DFT results

Zr5Ge3O in P-31m, No. 162, Pb atom occupying a Zr lattice site (8-fold site), 1 in 30 | r²SCAN | substitution energy 3.81 eV
NiRh2S4 in I41/amd, Bi substituting for Ni, 1 in 4 | GGA-PBEsol | density of states within about 0.4 eV of the Fermi level 0.509 states/eV per atom